Simulation summary

r2SCAN predicts that cubic Au3TaTe4 (P-43m, No. 215) has a hole eff. mass (directional harmonic avg.) of 0.308 m₀.
r2SCAN predicts that cubic NaBaHgSb (F-43m, No. 216) has a hole eff. mass (directional harmonic avg.) of 0.979 m₀.
PBEsol gives tetragonal Fr2PI5 (I4mm, No. 107) a hole eff. mass (directional harmonic avg.) of 1.487 m₀, a Voigt–Reuss–Hill shear modulus of 4.99 GPa, an isotropic Young's modulus in the Voigt–Reuss–Hill (VRH) scheme of 12.70 GPa, a single-crystal elastic constant C11 of 13.46 GPa, a single-crystal elastic constant C12 of 5.23 GPa and a single-crystal elastic constant C13 of 8.18 GPa.
HSE06 gives Al3GaPAsSb2 (Amm2) a hole eff. mass (directional harmonic avg.) of 0.207 m₀ and an enthalpy of mixing ΔH_mix from the Amm2 end members Ga4PAsSb2 and Al4PAsSb2 of 5.911 meV atom⁻¹.
N12 gives rhombohedral Ba3Mg3SbAs2H3 (R3, No. 146) a hole eff. mass (directional harmonic avg.) of 0.556 m₀.
r2SCAN gives monoclinic SrGeS2 (Pm, No. 6) a hole eff. mass (directional harmonic avg.) of 0.432 m₀.
MVS predicts that monoclinic ScAlPAs (Cm, No. 8) has a hole eff. mass (directional harmonic avg.) of 1.315 m₀.
r2SCAN+D3(BJ) gives trigonal CsLiAg2Te2 (P-3m1, No. 164) a hole eff. mass (directional harmonic avg.) of 0.269 m₀.
TM gives rhombohedral InSiP (R3m, No. 160) a hole eff. mass (directional harmonic avg.) of 0.235 m₀.
optB86b-vdW gives trigonal BiGaSeO6 (P312, No. 149) a hole eff. mass (directional harmonic avg.) of 0.598 m₀.
r2SCAN predicts that orthorhombic Cd2AlPO2 (Cmc21, No. 36) (remark: doubtful) has a hole eff. mass (directional harmonic avg.) of 0.981 m₀.
r2SCAN predicts that Mg4MnSe2Te3 (Imm2) (remark: not the ground state; doubtful) has a hole eff. mass (directional harmonic avg.) of 0.569 m₀.
vdW-DF3-opt1 gives tetragonal ZnAl2SnAs4 (I-42m, No. 121) a hole eff. mass (directional harmonic avg.) of 0.131 m₀.
r2SCAN gives cubic Rb2SnH6 (Fm-3m, No. 225) a hole eff. mass (directional harmonic avg.) of 1.090 m₀.
PBEsol predicts that orthorhombic Rb2K2Au4Se3S (Imm2, No. 44) has a hole eff. mass (directional harmonic avg.) of 0.759 m₀, a highest Γ-point phonon frequency of the simulation cell of 328.5 1/cm and an enthalpy of mixing ΔH_mix from the Amm2 end members RbKAu2S2 and RbKAu2Se2 of 2.522 meV atom⁻¹.
r2SCAN predicts that Hf3Ge3N8 (R-3m) has a hole eff. mass (directional harmonic avg.) of 0.716 m₀, a highest Γ-point phonon frequency of the simulation cell of 863.7 1/cm and an enthalpy of mixing ΔH_mix from the Fd-3m end members Ge3N4 and Hf3N4 of 195.3 meV atom⁻¹.
PBEsol predicts that rhombohedral sodium potassium niobate (R3m, No. 160) (remark: doubtful) has a hole eff. mass (directional harmonic avg.) of 1.592 m₀.
LDA gives orthorhombic Y4GaN5 (Immm, No. 71) a hole eff. mass (directional harmonic avg.) of 0.411 m₀.
rSCAN predicts that orthorhombic zirconium orthogermanate (Cmmm, No. 65) has a hole eff. mass (directional harmonic avg.) of 1.718 m₀.
mTASK predicts that rhombohedral Sr2AuN (R3m, No. 160) (remark: doubtful) has a hole eff. mass (directional harmonic avg.) of 3.373 m₀.
optB88-vdW predicts that cubic K2SrCdCl6 (Fm-3m, No. 225) (remark: doubtful) has a hole eff. mass (directional harmonic avg.) of 1.896 m₀.
r2SCAN+D4 gives tetragonal CsRbCa2AsSb (P4mm, No. 99) (remark: doubtful) a hole eff. mass (directional harmonic avg.) of 1.058 m₀.
mTASK predicts that trigonal GeSn2S5Se (P3m1, No. 156) has a hole eff. mass (directional harmonic avg.) of 0.735 m₀.
r2SCAN+D3(BJ) predicts that tetragonal RbScF2BrCl (I4/mmm, No. 139) has a hole eff. mass (directional harmonic avg.) of 1.556 m₀, a highest Γ-point phonon frequency of the simulation cell of 575.9 1/cm and an enthalpy of mixing ΔH_mix from the P4/mmm end members RbScF2Cl2 and RbScF2Br2 of 5.385 meV atom⁻¹.
r2SCAN+D4 gives tetragonal Al4PAs3 (P-4m2, No. 115) a hole eff. mass (directional harmonic avg.) of 0.290 m₀.
SCAN+rVV10 gives Rb4HClBr2 (P2/m) (remark: doubtful) a hole eff. mass (directional harmonic avg.) of 4.646 m₀.
PBEsol gives triclinic Cd2Mg3ZnTe6 (P1, No. 1) a hole eff. mass (directional harmonic avg.) of 0.280 m₀, a Voigt–Reuss–Hill shear modulus of 13.78 GPa, an isotropic Young's modulus in the Voigt–Reuss–Hill (VRH) scheme of 37.06 GPa, a highest Γ-point phonon frequency of the simulation cell of 258.9 1/cm, an enthalpy of mixing ΔH_mix from the Imm2 end members CdZn2Te3 and CdMg2Te3 of 4.939 meV atom⁻¹ and a ν (Hill average) of 0.344.
r2SCAN+rVV10 predicts that orthorhombic Hg2Zn3S4Se (Imm2, No. 44) has a hole eff. mass (directional harmonic avg.) of 0.277 m₀.
TASK predicts that Sc2InAlN4 (P4mm) has a hole eff. mass (directional harmonic avg.) of 0.565 m₀.
PBEsol+D3(BJ) gives MgZn3Se2Te2 (C2) a hole eff. mass (directional harmonic avg.) of 0.291 m₀.
r2SCAN predicts that tetragonal NaCd2InS4 (I-42m, No. 121) has a hole eff. mass (directional harmonic avg.) of 0.526 m₀.
AK13 predicts that tetragonal Rb2CdZrO4 (I-4, No. 82) (remark: doubtful) has a hole eff. mass (directional harmonic avg.) of 3.002 m₀.